r2SCAN+rVV10 run on Hg2Te (P3m1) finished: enthalpy of formation = -0.1 eV per atom
r2SCAN run on orthorhombic LiBH4 finished: magnetic moment = 0.0 μ_B/atom